Task: estimate the HSE06 result for Ti4AlCNO (Imm2) (remark: doubtful: it includes the strain energy of another functional's geometry).
Answer: E_mix (ref. Ti4AlC2O and Ti4AlN2O, both P-6m2) -30.93 meV per atom